First-principles data

hydroxylated hexagonal La2O3(0001), with 10.0 OH per nm², Cl atom (in AlClHO; bonded to Al; accepting an H bond from O) of the adsorbed product of the step O-AlMeCl* + H2O → O-AlCl(OH)* + CH4 (earlier: AlMe2Cl monomer binds at O-H and loses Me as CH4), coverage 0.83 per nm² / r2SCAN ΔSCF on r2SCAN+rVV10 geometries (remark: its lab check passed, but had no case like this; one of several forms of this termination; the surface is metastable, as it has a lower form; the product may have lower forms; a little less sure, as it converged slowly) / Cl 2p3/2 core-level binding energy (CLBE, from the surface's pre-adsorption vacuum level, aligned to one measured peak) 202.98 eV
SiI2CH3(a) → SiICH3(a) + I(a) step on the C49-TiSi2(021) slab terminated by Si (bulk cell with a < c < b) / optB88-vdW//rev-vdW-DF2 (remark: the same calculation in rev-vdW-DF2 missed its lab check; the surface itself rearranges) / intrinsic activation energy of the surface step, from the adsorbed reactant 0.26 eV
fluorinated (-111) surface of monoclinic HfO2 with 18.3 F atoms per nm², F atom (bonded to Mo, and to Hf of the surface) of intact adsorbed MoF6, areal coverage of 0.76 per square nanometer / r2SCAN on r2SCAN+rVV10 geometries (remark: the surface is metastable, as it has a lower form; a bond of the surface opens) / initial-state Bader charge of F (no core hole) -0.65 e / Bader atomic charge q(F) in the core-hole final state, hole charge counted 0.00 e / increase in the adsorbate's Bader electron population with the core hole (an overestimate of the charge transfer) 0.08
H-terminated Si(100)-(2×1) (one H per dimer atom), band of the bend of SiH bonded to three Si (2 modes per cell) at the reacting site after the step Si-H* + HfCp(NMe2)3 → Si-Hf(C5H5)(NMe2)2* + HNMe2, cell covering 1.2 square nanometres / r2SCAN+rVV10 (remark: not checked against measurements; the product may have lower forms) / IR intensity per cell with the field normal to the surface 0.3 km/mol